Computed values

compound & symmetry & system & theory & remark & HSE06 hydrogen interstitial migration energy for three-dimensional diffusion [eV] \\
\hline
CaMnO3 & Pnma, #62 & ion: H, by: interstitial, directions: 3 & HSE06 (on a learned potential's structures, which DFT didn't relax again where its forces were small, with any size correction from that potential's own relaxations, and in HSE06's lattice) & - & 0.43 \\
O7V4 & P-1, #2 & - & HSE06 (on a learned potential's structures, which DFT didn't relax again where its forces were small, with any size correction from that potential's own relaxations, and in HSE06's lattice) & here with no correction for the supercell's size & 1.5 \\